Simulation summary

monoclinic magnesium rhodium silver antimonide Mg2RhAgSb2 (space group P2_1/m) by HSE06 → calculated Eg 0.00 eV
Na3Zn2SbO6 (space group C2/m) by HSE06 → calculated Eg^dir 4.12 eV